Task: estimate the r2SCAN meta-GGA result for Ba2ZnF6 [I4/mmm].
Answer: conduction-band effective mass parallel to the ab plane 0.57 m0 and electron effective mass along [001] 0.69 m0

Task: estimate the r2SCAN meta-GGA result for orthorhombic BaNi$_{2}$S$_{3}$ [Cmcm, #63].
Answer: electron effective mass along [001] 1.4 m0, effective mass of electrons along the crystallographic b axis 16 m0 and electron effective mass along the a axis 48 m0

Task: estimate the r2SCAN meta-GGA result for rhombohedral Cs$_{2}$Pb(CO$_{3}$)$_{2}$ [R-3m, #166].
Answer: conduction-band effective mass parallel to the ab plane 0.61 m0 and electron effective mass along [001] 1.4 m0

Task: estimate the r2SCAN+rVV10 result for monoclinic ZnPtCl$_{6}$ [C2, #5].
Answer: electron m* at 7° relative to [101] 1.2 m0, effective mass of electrons along the crystallographic b axis 4.4 m0 and electron m* at 7° relative to [10−1] 16 m0

Task: estimate the r2SCAN meta-GGA result for monoclinic Sr$_{2}$InNbO$_{6}$ [C2/m, #12].
Answer: electron effective mass m$_{e}$* at 20° from the (001) normal 0.77 m0, effective mass of electrons along the crystallographic b axis 0.97 m0 and conduction-band effective mass along the [10−1] axis 1.0 m0

Task: estimate the r2SCAN+rVV10 result for K3WO(SH)S3 [Pmn21].
Answer: effective mass of electrons along the crystallographic b axis 1.7 m0, electron effective mass along [001] 2.9 m0 and electron effective mass along the a axis 4.9 m0

Q: What does r2SCAN+rVV10 give for C6H6Li2O6 [C2/m]?
A: The effective mass of electrons along the crystallographic b axis is 2.8 m0, the electron eff. mass (13° off the (100) normal) is 4.8 m0 and the electron effective mass m$_{e}$* at 13° from c is 11 m0.

Task: estimate the r2SCAN+rVV10 result for orthorhombic Ga$_{4}$HCl$_{6}$ [Pmn2$_{1}$, #31].
Answer: electron effective mass along the a axis 0.74 m0, electron effective mass along [001] 1.0 m0 and effective mass of electrons along the crystallographic b axis 1.1 m0

Task: estimate the r2SCAN meta-GGA result for BaTe2O6 [Cmcm].
Answer: electron effective mass along the a axis 0.71 m0, electron effective mass along [001] 1.4 m0 and effective mass of electrons along the crystallographic b axis 1.7 m0

Task: estimate the r2SCAN meta-GGA result for BaTi5O11 [P21/c].
Answer: electron effective mass m$_{e}$* at 22° from c 2.2 m0, effective mass of electrons along the crystallographic b axis 3.2 m0 and electron eff. mass (22° off the (100) normal) 6.2 m0

Q: What does r2SCAN meta-GGA give for triclinic AgNp$_{4}$O$_{12}$ [P-1, #2]?
A: The conduction-band effective mass along the [101] axis is 1.8 m0, the electron m* at 2° relative to [011] is 2.2 m0 and the conduction-band effective mass along the [110] axis is 26 m0.

Q: What does r2SCAN+rVV10 give for monoclinic Rb$_{2}$CdAsH [P2$_{1}$/m, #11]?
A: The effective mass of electrons along the crystallographic b axis is 0.22 m0, the electron effective mass perpendicular to the bc plane is 0.49 m0 and the electron effective mass along [001] is 0.58 m0.